crystal; symmetry; system; measured; theory; result
tetragonal MoCo2Ag; P4/mmm; -; -; LDA; volume per atom 12 Å^3/atom
tetragonal AlBAs2; P-4m2; +2% (001) biaxial strain; -; r2SCAN; "hole effective mass (harmonic mean over directions) 0.229 m₀; total energy per atom referenced to zero strain 7.707 meV per atom; average in-plane stress (σxx + σyy)/2 (tensile > 0) 3.379 GPa"
tetragonal IrO2; P42/mnm; -2.4% (001) biaxial strain; unstrained IrO2 (tetragonal, P42/mnm): a = 4.498, c = 3.154 Å, density 11.7 g/cm³ (298 K); PBEsol; "lattice parameter a 4.364 angstrom; lattice parameter c 3.202 angstrom; ρ_calc 12.21 g cm⁻³; mean distance to the closest neighbouring atom 1.923 angstrom; min. Ir–1NN distance 1.923 angstrom; distance from iridium to the furthest atom in its first coordination sphere 1.978 angstrom"
tetragonal Hf2MoTiN4; I4/mmm; -; -; PBEsol; volume per atom 11 Å^3/atom